Computed values

CuAu-ordered CuAlSe<sub>2</sub> / HSE06 / calculated band gap 2.14 eV [lab value: CuAlSe2 (chalcopyrite, I-42d): band gap 2.67 eV (298 K)]
Ag2 Fe1 Sc8 (C2/m) / r2SCAN / volume 21.2 Å³ per atom
Ga2 Lu1 Pd1 (Cmcm) / r2SCAN / resistivity times mean free path along worst axis 17.2 ×10⁻¹⁶ Ω m²
Ag3 Br7 Ce1 (Cm) / r²SCAN+rVV10 / band centre from the valence band top (filled shells, Br 4p) -2.57 eV
Ni2 Pt1 Sc1 (P4/mmm) / r2SCAN / bulk modulus 180 GPa
C<sub>17</sub>H<sub>19</sub>MnO<sub>2</sub> (P-1) / r²SCAN+rVV10 / energy above hull 194 meV/atom / cohesive energy 4.87 eV/atom / density 1.54 g/cm³
F6 Ga1 Rb2 Tl1 (Fm-3m) / r2SCAN / energy above hull 17 meV/atom / cohesive energy 3.97 eV/atom / density 5.07 g/cm³ / formation energy with spin-orbit coupling -2.785 eV/atom
K2Mn(OH)6 (R-3) / r²SCAN+U / volume 9.6 Å³ per atom
C<sub>20</sub>H<sub>14</sub>O<sub>2</sub>S<sub>2</sub> (C2/c) / r²SCAN+rVV10 / volume 10.2 Å³ per atom
Ag13 Pd2 (P-1) / r2SCAN / mean Bader charge (Pd) -0.22 e / mean Bader charge (Ag) 0.03 e
Y5Cu2Te (I4/mcm) / r2SCAN / states at the Fermi level per eV per atom of its element (Y 4d) 0.71 / states at the Fermi level per eV per atom of its element (Cu 3d) 0.067 / states at the Fermi level per eV per atom of its element (Te 5s) 0.006 / states at the Fermi level per eV per atom of its element (Te 5p) 0.043
Ca1 Mg1 O6 Si2 (C2/c) / GW (G0W0 from r²SCAN) / calculated least direct gap 8.04 eV / quasiparticle weight at valence top 0.81 / quasiparticle weight at conduction bottom 0.87